Calculated properties

| formula | space group | case | method | remark | result | expt. |
|---|---|---|---|---|---|---|
| Mo4CP2 | P-62m | on the lattice of V4CP2 | GGA-PBE | - | density of states within about 0.4 eV of the Fermi energy 0.589 states/eV per atom | - |
| Pt3In2 | P63/mmc | -1.5% uniaxial strain along [0001] | LAK | doubtful | density of states within about 0.4 eV of the Fermi energy 0.216 states/eV per atom | - |
| Ru5Si3 | Pbam | - | GGA-PBE | - | density of states within about 0.4 eV of the Fermi energy 0.705 states/eV per atom | - |
| Cr3Se4 | C2/m | spins alternating (010) planes | revTPSS | - | density of states within about 0.4 eV of the Fermi energy 0.394 states/eV per atom; highest spin magnetic moment among all atomic sites 3.157 μB; energy relative to the FM-initialized state 26.78 meV per Cr atom | Cr3Se4 (C2/m): ordered moment = 3 μB (for Cr, 4.2 K, Cr II site) |
| ZrTaCu2 | P4mm | at 6 GPa | GGA-PBEsol | - | density of states within about 0.4 eV of the Fermi energy 0.854 states/eV per atom | - |
| HfV4S5Se5 | P3m1 | at 1 GPa | vdW-DF-cx | - | density of states within about 0.4 eV of the Fermi energy 0.617 states/eV per atom; degree of spin polarisation around E_F 18.39 %; highest spin magnetic moment among all atomic sites 0.819 μB | - |
| TaSbO | P21/c | - | GGA-PBEsol | - | density of states within about 0.4 eV of the Fermi energy 0.486 states/eV per atom | - |
| Cr2MnSb3 | P-3m1 | +1% biaxial strain in the (0001) plane | DFT-LDA | - | density of states within about 0.4 eV of the Fermi energy 0.742 states/eV per atom; degree of spin polarisation around E_F 4.64 %; highest spin magnetic moment among all atomic sites 2.709 μB | - |